First-principles data

Formula & Symmetry & Theory & Volume per atom [Å^3/atom] \\
\hline
InAl3P2Bi2 & Amm2 & GAM & 28.5 \\